Calculated properties

With PBEsol+SOC, we obtain for PuIr2Si2 (P4/nmm) (uniaxial strain ∥ [110]: +2.25%) (remark: not the ground state) a magnetic moment of 0.9 μB per atom.

With N12, we obtain for MnO (Cm) (under 6 GPa) a magnetic moment of 0.0 μB per atom.

Calculations on FeAg8 (I4/mmm) with r2SCAN meta-GGA yield a magnetic moment of 0.3 μB per atom.

Calculations on zircon GdVO4 (uniaxial strain ∥ [001]: -0.8%) with MVS yield a magnetic moment of 1.2 μB per atom.

Calculations on NiAl2 (Fm-3m) (keeping the PdAl2 lattice) with HSE06 hybrid DFT yield a magnetic moment of 0.0 μB per atom.

Calculations on IrCo5 (P-62m) with r2SCAN+rVV10 yield a magnetic moment of 1.6 μB per atom.

Calculations on alpha-Sr2VO4 (I4/mmm) (biaxially strained by -1.5% in the (100) plane) with PBEsol+SOC yield a magnetic moment of 0.1 μB per atom.

With PBEsol+U, we obtain for Na2MnF4 (Fmmm) a magnetic moment of 0.0 μB per atom.

Calculations on Co2RuAl4 (R3m) with HSE06 hybrid DFT yield a magnetic moment of 0.6 μB per atom.

Calculations on FeNi5 (C2/m) with vdW-DF2 yield a magnetic moment of 0.9 μB per atom.

Calculations on Ni7Cu2 (P-31m) (under 4 GPa) with r2SCAN meta-GGA yield a magnetic moment of 0.5 μB per atom.

Calculations on In2MnZnF6 (Fm-3m) (-3% [110] uniaxial strain, lateral dimensions fixed) with HSE06 hybrid DFT yield a magnetic moment of 0.5 μB per atom.

With WC, we obtain for Pd6NiAg (P4/mmm) (uniaxial strain ∥ [001]: +0.5%) (remark: doubtful) a magnetic moment of 0.2 μB per atom.

Calculations on Co2PdPtFe8 (C2/m) with DFT (PBEsol) yield a magnetic moment of 2.1 μB per atom.

With r2SCAN meta-GGA, we obtain for U2RhMg8 (P4/mmm) a magnetic moment of 0.6 μB per atom.

Calculations on MnSn4 (Fmmm) with WC yield a magnetic moment of 0.0 μB per atom.